Simulation summary

## tetragonal K2NiCl4 (I4/mmm)
r2SCAN results
volume: 25.7 Å³/atom

## ZnS (P3m1), Na substituting for Zn (site 2 of 8), 1 in 24
r2SCAN+D3(BJ)-ATM results
remark: doubtful
net spin moment of the cell: 0.000 μB
largest spin moment on one atom: 0.000 μB

## rhombohedral ScAl2GaO6 (R3), tin at the aluminum position (site 2 of 2), substituted fraction x = 1/8
revTPSS results
net spin moment of the cell: 0.926 μB
largest spin moment on one atom: 0.299 μB

## tetragonal RbCu4Se3 (P4/mmm)
HSE06 results
density of states within about 0.4 eV of the Fermi level: 0.360 states/eV per atom

## monoclinic VPt3S4Se4 (Pm), sheet, 1L nanosheet
r2SCAN results
magnetic moment: 0.08 μB/atom

## monoclinic CsAlSe2(001) slab (C2/c), 22.2 Å slab
LDA results
remark: doubtful: it includes the strain energy of another functional's geometry
surface energy: 0.49 J/m2

## orthorhombic chromium diarsenide (CrAs2) (Cmc21), (010) surface, 22.7 Å slab
PBEsol results
surface energy: 1.11 J/m2

## LiBeN (P21/c), Ge substituting for N, 1 in 16
PBEsol results
calculated gap between filled and empty levels: 0.208 eV

## tetragonal MnRh4NiGa2 (P4/mmm)
r2SCAN+rVV10 results
density of states within about 0.4 eV of the Fermi level: 0.460 states/eV per atom
spin polarisation near the Fermi level: -28.78 %
largest spin moment on one atom: 3.923 μB

## Fe6Co3Pt4Ni3 (Cmmm), Al substituting for Fe (next to 2 Co, 4 Fe, 2 Ni and 4 Pt), 1 in 12
r2SCAN results
density of states within about 0.4 eV of the Fermi level: 0.554 states/eV per atom
spin polarisation near the Fermi level: -56.93 %
net spin moment of the cell: 51.95 μB
largest spin moment on one atom: 3.214 μB

## trigonal TiMoCN (P-3m1), neutral titanium vacancy (next to 6 C), 32-atom host supercell
PBEsol results
density of states within about 0.4 eV of the Fermi level: 0.349 states/eV per atom

## InAl5P5Sb (Cm), Ge substituting for P (site 2 of 5), 1 in 15
PBEsol results
remark: doubtful
net spin moment of the cell: 0.181 μB
largest spin moment on one atom: 0.025 μB

## Ta3W2Mo3 (Immm), (100) surface, 4.8 Å film
HSE06 results
remark: doubtful: it includes the strain energy of another functional's geometry
surface energy: 3.81 J/m2

## tetragonal Ca2Pt3AgGe4 (P-4m2), neutral calcium vacancy, 30-atom host supercell
r2SCAN results
density of states within about 0.4 eV of the Fermi level: 0.424 states/eV per atom

## tetragonal Mn2Fe2PdNi3(110) slab (P4/mmm), 3.7 Å slab
PBEsol results
work function: 4.64 eV

## tetragonal Ni2CuIn (I-4m2)
PET-OMat-S (machine-learned potential) results
volume: 13.3 Å³/atom